Calculated properties

According to optB88-vdW//rev-vdW-DF2, CHOH on the (101) face of Al/Cu-terminated θ-CuAl2 (remark: the same calculation in rev-vdW-DF2 missed its lab check) has a formation energy (against CH4(g), H2O(g) and H2(g)) of 1.74 eV. At the optB88-vdW//rev-vdW-DF2 level, CH2CH2OH on Ru(0001) with 11.8 preadsorbed F atoms per nm² (slab area 1.02 × 10⁻¹⁴ cm² per cell) (remark: the same calculation in rev-vdW-DF2 missed its lab check on clean surfaces) shows a formation energy (against CH4(g), H2O(g) and H2(g)) of 1.58 eV and a change in adsorption energy from the clean surface (positive if weaker) of 0.37 eV. At the r2SCAN+rVV10//rev-vdW-DF2 level, CH2CHCC adsorbed on Rh(100) (remark: the same calculation in rev-vdW-DF2 missed its lab check) shows a formation energy (against CH4(g) and H2(g)) of 3.69 eV. At the HISS level, nitrogen substituting for oxygen near the interface of amorphous Al2O3 on amorphous In3GaZn2O8 (0.2 Å into the amorphous Al2O3 from interface 1, at a site bonded to 3 Al, Fermi level at the VBM of amorphous In3GaZn2O8, against N2 molecules and O2 molecules) (remark: one site in one model; not converged with the cell's size; not checked against measurements) shows a formation energy (charge +2) of 1.55 eV. According to RPBE//rev-vdW-DF2, atomic Rh adsorbed on Si-terminated MnP-type RhSi(011) (axes b < a < c) precovered with 7.6 Cl per nm² (slab area 1.58 × 10⁻¹⁴ cm² per cell) (remark: the same calculation in rev-vdW-DF2 missed its lab check on clean surfaces; the surface itself rearranges) has a formation energy (against Rh(s)) of 0.08 eV and a change in adsorption energy from the clean surface (positive if weaker) of -0.45 eV. According to r²SCAN, W on Si's site near the interface of pseudomorphic Si0.75Ge0.25 on Si(001) (2.0 Å into the Si from interface 1, at a site bonded to 4 Si, Fermi level at the VBM of Si0.75Ge0.25, against bcc W and Si) (remark: one site in one model; not checked against measurements) has a formation energy (charge 0) of 3.57 eV and a formation energy (charge -1) of 4.08 eV. According to RPBE//rev-vdW-DF2, adsorbed Mo atom on the Si-terminated (110) surface of Mo3Si carrying 5.9 preadsorbed Si per nm² (slab area 1.35 × 10⁻¹⁴ cm² per cell) (remark: the same calculation in rev-vdW-DF2 missed its lab check on clean surfaces; the surface itself rearranges) has a formation energy (against Mo(s)) of 0.63 eV and a change in adsorption energy from the clean surface (positive if weaker) of -0.46 eV. At the RPBE//rev-vdW-DF2 level, COOH on acac-precovered Mo(110) (2.3 acac/nm²) (1.75 nm² cell, acac: acetylacetonate) (remark: the same calculation in rev-vdW-DF2 missed its lab check on clean surfaces; the layer has a lower arrangement that the search missed) shows a formation energy (against H2O(g), CH4(g) and H2(g)) of 2.14 eV.